DFT results

At the r2SCAN shifted to the HSE06 gap level, RbTl2Rh3F12 [R-3m] shows a static refractive index n(0) of 1.81, an electronic part of the relative permittivity (εel) of 3.27, a 589 nm refractive index of 1.87, a birefringence in the long-wavelength limit of 0.014, a birefringence at 589 nm of 0.043 and an Abbe coefficient of 16.
According to DFT-r2SCAN, ordered Ta2.5Nb0.5C2 [C2/m] has a DOS at the Fermi level of 0.23 per eV per atom.
At the DFT-r2SCAN level, TaMo8 [I4/mmm] shows a heat of formation of -0.1 eV/atom.
At the DFT-r2SCAN level, SrLa3In2 [Pmm2] shows a mean atoms-in-molecules (AIM) charge on Sr of 1.13 e, a mean atoms-in-molecules (AIM) charge on La of 0.94 e and a mean atoms-in-molecules (AIM) charge on In of -1.98 e.
According to DFT-r2SCAN, PtAu3Ga2 [Cmc21] has an interband part of Im ε(ω) at a photon energy of 0.5 eV of 110, an interband part of Im ε(ω) at a photon energy of 0.75 eV of 59, an interband part of Im ε(ω) at a photon energy of 1 eV of 39, an interband part of Im ε(ω) at a photon energy of 1.25 eV of 35, an interband part of Im ε(ω) at a photon energy of 1.5 eV of 29 and an interband part of Im ε(ω) at a photon energy of 2 eV of 23.
At the r2SCAN+rVV10 level, K2TiPo3 [C2/c] shows a dNN(Ti–Po) of 2.64 Å and a dNN(K–Po) of 3.55 Å.
According to DFT-r2SCAN, LaPt2Al [Pnma] has an interband part of Im ε(ω) at a photon energy of 0.5 eV of 55, an interband part of Im ε(ω) at a photon energy of 0.75 eV of 43, an interband part of Im ε(ω) at a photon energy of 1 eV of 33, an interband part of Im ε(ω) at a photon energy of 1.25 eV of 24, an interband part of Im ε(ω) at a photon energy of 1.5 eV of 24 and an interband part of Im ε(ω) at a photon energy of 2 eV of 22.
At the DFT-r2SCAN level, Hf4CuInC2 [P-6m2] shows an unscreened plasma energy of the conduction electrons of 3.56 eV, a smallest eigenvalue of the unscreened plasma frequency tensor of 1.85 eV, a lowest plasmon energy ħω_pl of 15.20 eV, a −ε1/ε2 at 633 nm of 0.11, an opaque-surface solar absorptance α_sol of 46 % and a T_lum (film thickness 10 nm) of 39 %.
At the r2SCAN+rVV10 level, CsInNpSe3 [P21/m] shows an average Bader volume per Cs atom of 38.4 Å3, an average Bader volume per In atom of 24.1 Å3, an average Bader volume per Np atom of 21.3 Å3 and an average Bader volume per Se atom of 37.9 Å3.
At the r2SCAN+U level, Rb2NaUBr6 [P21/c] shows a fully spin-polarised energy range at the top of the valence band of 2.58 eV and an energy of the other spin channel's band edge above the conduction band minimum of 0.16 eV.
According to r2SCAN+rVV10, Hg2NbBr5 [I4mm] has an occupation n_5d per Hg atom of 10, a centre of gravity of the occupied Hg 5d states with respect to the Fermi energy of -6.29 eV, an occupation n_4d per Nb atom of 3.7, an occupation n_4p per Br atom of 5.3 and a centre of gravity of the occupied Br 4p states with respect to the Fermi energy of -3.80 eV.
According to DFT-r2SCAN, SrIrBN [P4/nmm] has a perceptual lightness L* of 80, a CIELAB red-green coordinate a* of -6, a CIE b* of 6 and a C* (CIELAB color) of 9.